Within LDA (VWN), orthorhombic AlTa3 (space group No. 63) is found to have a density of states within about 0.2 eV of the Fermi level of 0.530 states/eV per atom. Within DFT-r2SCAN, tetragonal SnIn (space group No. 123) (under 4 GPa pressure) is found to have a density of states within about 0.2 eV of the Fermi level of 0.462 states/eV per atom and a mean Fermi velocity of 12.68 10⁵ m/s. Within AM05, Ta2SiP (space group P4mm) (on the lattice of W2SiP) is found to have a density of states within about 0.2 eV of the Fermi level of 0.430 states/eV per atom and a mean Fermi velocity of 4.658 10⁵ m/s. Within DFT-r2SCAN, tetragonal RhLaP (space group No. 109) (ε_[110] = -2.4%, uniaxial) is found to have a density of states within about 0.2 eV of the Fermi level of 0.500 states/eV per atom, an energy relative to the unstrained cell of 4.265 meV/atom and a uniaxial stress, positive in tension of -2.867 GPa. hexagonal Ru5Re3 (space group No. 187) was studied in MS2, where its density of states within about 0.2 eV of the Fermi level equals 0.705 states/eV per atom. trigonal Hf2SSe2Te (space group No. 156) was studied in rVV10, where its density of states within about 0.2 eV of the Fermi level equals 0.232 states/eV per atom, its shear modulus (Hill average) equals 21.33 GPa, its Young's modulus (Hill average) equals 52.98 GPa, its elastic constant C11 equals 101.3 GPa, its elastic constant C12 equals 21.24 GPa and its elastic constant C13 equals 12.36 GPa. tetragonal Ge5C (space group No. 119) was studied in DFT-HSE06, where its density of states within about 0.2 eV of the Fermi level equals 0.021 states/eV per atom. Within MS2, tetragonal IrTi2Si3 (space group No. 123) (lattice parameters set to Ru2IrSi3 values) is found to have a density of states within about 0.2 eV of the Fermi level of 0.877 states/eV per atom. Within DFT-r2SCAN, orthorhombic Al2Ta3Zr (space group No. 42) (lattice parameters set to ZrTa3Ga2 values) is found to have a density of states within about 0.2 eV of the Fermi level of 0.444 states/eV per atom, a Drude plasma energy (mean over directions) of 3.064 eV and a resistivity times mean free path, ρλ (mean over directions) of 20.40 10⁻¹⁶ Ω m². LuIr (space group P63/mmc) (-1.2% uniaxial strain along [0001]) was studied in AM05, where its density of states within about 0.2 eV of the Fermi level equals 0.960 states/eV per atom, its mean Fermi velocity equals 3.967 10⁵ m/s, its energy relative to the unstrained cell equals 0.800 meV/atom and its uniaxial stress, positive in tension equals -1.470 GPa. Within DFT (LDA), tetragonal Pt6MoTi (space group No. 123) is found to have a density of states within about 0.2 eV of the Fermi level of 1.275 states/eV per atom and a largest spin moment on one atom of 0.001 μB. Within DFT-HSE06, Mo4Al3 (space group P6/mmm) is found to have a density of states within about 0.2 eV of the Fermi level of 0.481 states/eV per atom.